DFT results

rev-vdW-DF2//r²SCAN+rVV10 predicts that the reaction [C2H6N]* + MoO2Cl2 → Cl* + [C2H6N]MoO2Cl at a full inhibitor layer of (dimethylamino)trimethylsilane (bound by SiMe3(NMe2) + F* → C2H6N* + SiC3H9F; 2.5 per nm²), less one molecule per cell, on amorphous HfO$_{2}$ surface with 6.7 F atoms per nm² (in-plane cell area 1.19 nm²) (remark: not checked against measurements; one patch of a glass that a learned potential made; the slab has a lower form) has an apparent activation energy relative to the separated reactants of 1.03 eV and an activation energy E$_{a}$ referenced to the adsorbed state of 2.11 eV.
rev-vdW-DF2//r²SCAN+rVV10 predicts that tricarbonyl(trimethylenemethane)ruthenium adsorbed on a full inhibitor layer of diethyl sulfide (bound by Et2S → C2H5S* + C2H5*; 2.2 per nm²), less one molecule per cell, on bare TiN(100) surface (in-plane cell area 1.78 nm²) (remark: not checked against measurements) has an energy of molecular adsorption, with negative values meaning bound of -0.90 eV.
r²SCAN+rVV10 gives the reaction Al(iBu)3 → C12H26Al* + H* (by C-H scission; Al(iBu)3 = triisobutylaluminium) at a full inhibitor layer of butanethiol (bound by BuSH → C4H9S* + ½ H2; 5.7 per nm²), less one molecule per cell, on clean Ru(0001) (in-plane cell area 1.57 nm²) (remark: not checked against measurements; an unconfirmed saddle) an apparent activation energy relative to the separated reactants of 0.09 eV, an activation energy E$_{a}$ referenced to the adsorbed state of 0.88 eV and a ΔE‡ shift of the TS level by the inhibitor (inhibited − uninhibited, best site on each) of 2.84 eV.
optB88-vdW//r²SCAN+rVV10 gives the reaction Mo(cht)(CO)3 → C10H7MoO3* + H* (by C-H scission; Mo(cht)(CO)3 = tricarbonyl(cycloheptatriene)molybdenum) at a full inhibitor layer of pyridine (bound by pyridine → C5H4N* + ½ H2; 4.7 per nm²) on bare W(110) (1.48 nm² cell) (remark: not checked against measurements; the inhibitors move aside, over an unknown barrier; the reference layer relaxed to a lower form) an apparent activation energy relative to the separated reactants of 2.30 eV, an activation energy E$_{a}$ referenced to the adsorbed state of 3.05 eV and a ΔE‡ shift of the TS level by the inhibitor (inhibited − uninhibited, best site on each) of 7.01 eV.